Calculated properties

Within r2SCAN with HSE06 band edges, Li_Mg in wurtzite-stannite Cu₂MgSiSe₄ (in the growth that favours it most) is found to have a defect formation enthalpy with the Fermi energy at midgap of -0.31 eV. In on Ge's site in B20 RuGe in P213 (in the growth that favours it most) was studied in r2SCAN with HSE06 band edges, where its defect formation enthalpy with the Fermi energy at midgap equals 0.81 eV. Hᵢ in zinc-blende indium(III) antimonide (in the growth that favours it most) was studied in r2SCAN+rVV10 with HSE06 band edges, where its defect formation enthalpy with the Fermi energy at midgap equals 1.63 eV. Within r2SCAN with HSE06 band edges, Tm_Ta in alumotantite (aluminium tantalate) (in the growth that favours it most) (remark: further charges may be stable) is found to have a defect formation enthalpy with the Fermi energy at midgap of 1.43 eV. Within r2SCAN with HSE06 band edges, O on As's site in Cd2SiAs4 in Pnma (site 4c at 0.1 0.25 0.96, in the growth that favours it most) is found to have a defect formation enthalpy with the Fermi energy at midgap of 2.47 eV. Va_O in SrMgB₂O₅ in #14 (site 4e at 0.15 0.62 0.87, in the growth that favours it most) was studied in r2SCAN with HSE06 band edges, where its defect formation enthalpy with the Fermi energy at midgap equals 2.07 eV.